Simulation summary

compound	space group	case	functional	remark	result
a-InGaZnO4 (cooling rate 3 K/ps)	-	In atom (bonded to 6 O; 3.74 Å from the defect) at interstitial H (charge -1; as a hydroxyl; nearest metals Ga at 2.5 Å, Zn at 2.5 Å, In at 2.6 Å, In at 2.6 Å and Zn at 3.3 Å)	LAK on r2SCAN geometries	such values missed their lab check, which had only other elements; a learned potential made the glass; it may ionize in a larger cell; metals trap two of the electrons, and in HSE06 such forms are almost never as stable as charge +1	quadrupole coupling C_Q of ¹¹⁵In 280 MHz
scission of surface-bound CHCCHC into surface-bound CCHC and CH on Rh(111)	-	-	rev-vdW-DF2	not checked against measurements	reaction energy (each species adsorbed separately) 0.07 eV
Al(CH3CH(CH2)CH3)Cp adsorbed on Al/Sc-terminated Al3Sc(111)	-	-	RPBE//rev-vdW-DF2	the same calculation in rev-vdW-DF2 missed its lab check	formation energy (against Al(s), CH4(g) and H2(g)) 9.67 eV
gaseous Si(GeH3)F3	-	name: trifluoro(germyl)silane	binary-encounter-Bethe (BEB) theory on Hartree-Fock orbitals with an ωB97M-V threshold	not checked against measurements	total electron-impact ionization cross section at 12 eV 0.0408 Å²; total electron-impact ionization cross section at 15 eV 0.640 Å²; total electron-impact ionization cross section at 20 eV 2.06 Å²; total electron-impact ionization cross section at 30 eV 5.05 Å²; total electron-impact ionization cross section at 50 eV 7.75 Å²; total electron-impact ionization cross section at 70 eV 8.60 Å²
clean Ru(0001) single-crystal surface	-	ordered monolayer of the amine C4H11N (R-NH2 → RNH2*, R = butyl)	r2SCAN+rVV10 on rev-vdW-DF2 geometries	not checked against measurements; a small difference, which magnifies errors	reaction energy per added molecule (on going from 3.97 to 4.54 per nm², negative if favourable) -0.7 eV; reaction energy per added molecule (on going from 4.54 to 5.29 per nm², negative if favourable) -1.2 eV
hexagonal wurtzite Al0.67Sc0.33N(0001) slab between the Si-terminated (111) surfaces of two NiSi2 electrodes shorted together	-	8 cation planes thick, ordered alloy with zigzag chains of the rarer cation, fluorite-type NiSi2 strained to fit the film, abrupt single-domain model, polarized from bottom to top, with one N moved from the film's outermost layer into the electrode at the bottom interface, one per 83 Å², neutral cell, planes counted from the interface that the polarization points away from	r2SCAN+rVV10	not checked against measurements; an electrode reconstructed; the defect is spread over several sites	defect-induced band shift relative to the Fermi level in cation plane 7 -0.02 eV; defect-induced band shift relative to the Fermi level in cation plane 8 -0.01 eV
gas-phase reaction WCl5(PH3) → WCl5 + PH3	-	-	CCSD(T)//PBE0-D3(BJ)	spin-orbit coupling is treated only roughly	bond dissociation enthalpy at 298 K 67.3 kJ/mol
solid Mo2(C8H18N2)3 (C8H18N2 has SMILES CC(C)[N-]CC[N-]C(C)C)	-	molecular crystal, space group C2/c, 2 formula units per primitive cell	rev-vdW-DF2	-	density 1.352 g/cm³; lattice constant along the unique axis 16.176 Å
M-phase (P21/c) HfO2 (-101) film with 16 layers of metal ions and vacuum on both sides	-	adsorbate-free	r2SCAN+rVV10	not checked against measurements	mean bond length of O bound to 2 cations (at the surface) 2.01 Å; mean Bader charge of O bound to 2 cations (at the surface) -1.27 e; mean bond length of O bound to 3 cations (at the surface) 2.11 Å; mean Bader charge of O bound to 3 cations (at the surface) -1.30 e
t-Hf0.5Zr0.5O2:In (P42/nmc) with 12.5% In on the cation sublattice and 3.12% charge-compensating V_O on the O sublattice	-	cell and ions relaxed to zero stress, single Hf14Zr14In4O62 SQS cell	r2SCAN+rVV10	not checked against measurements	shortest edge of the pseudocubic cell 5.074 Å; middle edge of the pseudocubic cell 5.085 Å; longest edge of the pseudocubic cell 5.170 Å
aqueous cleavage of the Ge-Ge bond of GeH2(GeH3)-GeH3 (a cluster model of germanium) by F⁻ with NH4⁺	-	3 more waters included explicitly, 1 mol dm⁻³ etchant with its components already associated, proceeds directly with no adduct	PBE0-D3(BJ)/SMD//B3LYP-D4	this method missed its lab check	Gibbs energy of the reactant complex relative to the separated reactants (25 °C) 21.1 kJ/mol; Gibbs energy of the first intermediate relative to the separated reactants (with the bond broken and a new group on the center, 25 °C) 140.8 kJ/mol; Gibbs energy of the second intermediate relative to the separated reactants (with the bond broken and a new group on the center, 25 °C) 146.0 kJ/mol; Gibbs energy of the third transition state relative to the separated reactants (H transfer, 25 °C) 157.8 kJ/mol; Gibbs energy of the product complex relative to the separated reactants (25 °C) 82.3 kJ/mol
surface reaction Ti(HBr)(NH)_ads → Ti(NH)_ads + HBr_ads at the N/Ti-terminated (100) surface of TiN	-	-	RPBE//rev-vdW-DF2	freeing the products takes more than this barrier; a reactant or product has no intact minimum	activation barrier from the adsorbed reactant 0.40 eV
gas-phase dissociative ionization e⁻ + Rh(Me-amd)(CO) → Rh(CO) + Me-amd⁺ (rearranged) + 2 e⁻	-	Me-amd: N,N'-dimethylacetamidinato	PBE0-D3(BJ)//ωB97X-D3(BJ)	not checked against measurements	thermochemical threshold energy at 0 K 11.30 eV
a-In2O3	-	O atom (bonded to 3 In; 3.16 Å from the defect) at an O vacancy holding two H (charge 0; as two H on metals; the missing O was bonded to 4 In; nearest metals In at 2.0 Å, In at 2.2 Å, In at 2.3 Å, In at 2.6 Å and In at 3.7 Å)	r2SCAN meta-GGA	not checked against measurements; a learned potential made the glass; with the core hole its sign may differ	initial-state O 1s binding-energy shift (relative to its element's mean in the defect-free film) -0.09 eV; initial-state O 1s binding-energy shift (relative to the same atom without the defect) 0.09 eV
gaseous IrCp(CO)(PH3)	-	name: carbonyl(cyclopentadienyl)(phosphine)iridium	binary-encounter-Bethe (BEB) theory on Hartree-Fock orbitals with an ωB97M-V threshold	not checked against measurements; Hartree-Fock's electronic state may differ from DFT's	electron-impact ionization rate coefficient (Maxwellian electrons, kT = 2 eV) 1.3e-15 m³/s; electron-impact ionization rate coefficient (Maxwellian electrons, kT = 3 eV) 7.5e-15 m³/s; electron-impact ionization rate coefficient (Maxwellian electrons, kT = 5 eV) 3.8e-14 m³/s; electron-impact ionization rate coefficient (Maxwellian electrons, kT = 10 eV) 1.7e-13 m³/s
MgO (magnesium monoxide)	Fm-3m	Sn replacing Mg (Sn_Mg), charge 0, atom: O with 5 Mg at 1.97 to 2.15 Å and 1 Sn at 2.31 Å, 2.3 Å from the defect	HSE06 ΔSCF on r2SCAN geometries	such values missed their lab check	core-level O 1s binding-energy shift (relative to the perfect crystal) -0.56 eV
clean (111) facet of Cu	-	reaction Ru(EtCp)2 → C14H17Ru* + H* (by C-H scission; Ru(EtCp)2 = bis(ethylcyclopentadienyl)ruthenium) at a full inhibitor layer of benzotriazole (bound by benzotriazole → C6H4N3* + ½ H2; 4.7 per nm²), less one molecule per cell,, cell footprint 1.48 nm²	r2SCAN+rVV10	not checked against measurements; the inhibitors move aside, over an unknown barrier	transition-state energy (relative to the separated reactants) 2.02 eV; activation barrier (from the adsorbed state) 2.70 eV; shift of the transition-state energy by the inhibitor (inhibited less uninhibited surface, each at its best site) 2.06 eV; reaction energy (from the separated reactants to the adsorbed products) 1.46 eV
isolated neutral Si–Sc atom pair	-	lowest-energy electronic solution found, vs. two non-interacting atoms	scalar-relativistic MP2	not checked against measurements	interaction energy (1 Å apart) 75.05 eV; interaction energy (1.1 Å apart) 47.49 eV; interaction energy (1.2 Å apart) 30.25 eV; interaction energy (1.3 Å apart) 19.17 eV; interaction energy (1.4 Å apart) 12.20 eV; interaction energy (1.5 Å apart) 7.696 eV
4H-carborundum	P63mc	Be replacing Si (Be_Si), 4H structure, h site of the Si sublattice, defect charge -2, 1 × 10^20 defects per cm³, scattering by free carriers omitted, mean over directions	HSE06 (partly with r2SCAN force constants) + T-matrix and Boltzmann transport	the same calculation in r2SCAN missed its lab check on dopants that give free carriers; the defect's scattering is probably a little low; the change in the bonds probably reaches beyond the atoms calculated	lattice thermal conductivity at 300 K (with only the defect's force-constant change) 347 W/(m K)
single-silanol-terminated (101) surface of α-cristobalite SiO2 with a hydroxyl density of 4.9 nm⁻²	-	etch step (*O)3SiCl + HF(g) → (*O)3SiF + HCl(g) (HF replacing Cl), computational cell spanning 1.63 nm² in the surface plane	HSE06-D3(BJ)//r2SCAN+rVV10	-	lowest unoccupied level of the slab (after the step, with any gaseous product gone, relative to vacuum) -1.40 eV
gaseous Cr(CO)5(OH2)	-	-	PBE0-D3(BJ)	a structure keeps a stray imaginary mode	shortest Cr-C distance (centre to ligand) 1.826 Å; longest Cr-C distance (centre to ligand) 1.894 Å; Cr-O distance (centre to ligand) 2.221 Å; intrinsic atomic orbital charge on the central Cr 0.37 e; Bader charge on the central Cr 1.19 e
oxidative addition reaction Mo(C6H6)(CO)2 + NH3 → MoH(C6H6)(NH2)(CO)2 in the gas phase	-	-	PW6B95-D3(BJ)//ωB97X-D3(BJ)	the same calculation in ωB97M-V missed its lab check on transition metals' reaction enthalpies	reaction enthalpy at 298 K -19.8 kJ/mol
otherwise clean Si(001)-(2×1) with rebonded SB step edges	-	reaction CH3* + H* → CH4(g) (recombinative desorption) at the two atoms of the upper terrace's last dimer (Ge-CH3 and Ge-H), cell cross-section 4.73 nm² parallel to the surface	r2SCAN+rVV10	other bonds change too; the steps were kept buckled, though a level form with spins is lower in some methods; the surface rearranged as it relaxed	C-H distance at the transition state (a bond that the reaction forms) 1.51 Å; Ge-C distance at the transition state (a bond that the reaction breaks) 2.20 Å; Ge-H distance at the transition state (a bond that the reaction breaks) 1.92 Å; lower bound on the transition state's imaginary frequency 1267 cm-1
Al(CH3CH(CH2)CH3)2(iPr-amd) adsorbed on Al/Co-terminated CoAl(110)	-	iPr-amd: N,N'-diisopropylacetamidinate	detailed balance with unit sticking on r2SCAN+rVV10//rev-vdW-DF2	the same calculation in rev-vdW-DF2 missed its lab check on binding energies; the slab's lower magnetic state isn't used	log10 of the desorption rate constant in s⁻¹ (200 °C) 1.8; log10 of the desorption rate constant in s⁻¹ (300 °C) 5.3; log10 of the desorption rate constant in s⁻¹ (400 °C) 7.8
WSi2	I4/mmm	C11b structure, in shear on (001) along [100], other stresses relaxed	r2SCAN meta-GGA	past the first instability in r2SCAN	lowest phonon frequency (over a small supercell's wavevectors without the translations, negative if imaginary, at 24.5% shear strain) -3.10 THz
Si_db + F (site back-bonded to three Si) near the interface of an Al2O3 film on a Si(001) substrate	-	0.6 Å deep in Si, interface 2, bottom Si(001)/Al2O3 interface	HSE06 hybrid DFT	one site in one model; the site was built around H, so may be tight; a lower structure may be missing; not checked against measurements	binding energy (positive if bound) relative to interstitial F 8.0 Å into the Si (Fermi level at the VBM of Si) 2.58 eV; binding energy (positive if bound) relative to interstitial F 8.0 Å into the Si (Fermi level at mid-gap of Si) 3.17 eV; binding energy (positive if bound) relative to interstitial F 8.0 Å into the Si (Fermi level at the CBM of Si) 2.76 eV
(100) surface of β-ZrF4 with one ZrF4 unit added	-	reaction Zr* + F* + HCl(g) → ZrCl* + HF(g) at the added Zr atom (originally bonded to 6 F), simulation cell with a 1.54 nm² cross-section parallel to the surface	HSE06-D3(BJ)//r2SCAN+rVV10	not checked against measurements	reaction energy of the ligand's uptake 0.20 eV
RuAl	Pm-3m	free-standing 0.63 nm thick (110) film, 3 atomic layers, 300 K, current along [001]	RPBE on rescaled r2SCAN geometries	not checked against measurements	ballistic conductance per width 8.34 G₀/nm; ballistic conductance per cross-sectional area 1.01 ×10¹⁵ S/m²; ratio to the bulk's ballistic conductance per area 0.813; ratio to the bulk's conductivity (at the same constant relaxation time) 0.544
hydroxylated α-Al2O3(0001), with 15.3 bridging OH per nm²	-	Cl atom (in AlCl; bonded to Al) of the adsorbed product of the step O-H* + O-AlMeCl* → (O)2AlCl* + CH4 (earlier: AlMe2Cl monomer binds at O-H and loses Me as CH4), coverage 0.73 per nm²	r2SCAN+rVV10	the product may have lower forms	bond length Cl-Al 2.15 Å; height above the adsorbate-free surface's top heavy atom 2.7 Å
β-Si3N4(0001) with 6.0 Si-H and 6.0 NH per nm²	-	surface N atom (bonded to H and 2 Si; 0.2 Å below the surface's top heavy atom; one of 9 alike)	r2SCAN on r2SCAN+rVV10 geometries	-	Bader charge of N (ground state) -1.97 e; Bader charge of N (with the core hole, counting its charge) -1.55 e
amorphous 3:1:1 indium-gallium-zinc oxide	-	Ga atom (bonded to 5 O; 3.96 Å from the defect) at an O vacancy holding two H (charge +2; as one H on metal and a hydroxyl; the missing O was bonded to 3 In; nearest metals In at 1.8 Å, In at 2.5 Å, In at 2.7 Å, Zn at 3.3 Å and In at 3.5 Å)	r2SCAN meta-GGA	not checked against measurements; a learned potential made the glass; without the cell's charged background, about 0.2 eV higher per unit of positive charge; with the core hole its sign may differ	initial-state Ga 1s binding-energy shift (relative to its element's mean in the defect-free film) 0.07 eV; initial-state Ga 1s binding-energy shift (relative to the same atom without the defect) 0.04 eV
gas-phase dissociative ionization e⁻ + La(OMe)3 → La(OMe)2 + OCH3⁺ (rearranged) + 2 e⁻	-	-	r2SCAN-D4//ωB97X-D3(BJ)	not checked against measurements	thermochemical threshold energy at 0 K 11.81 eV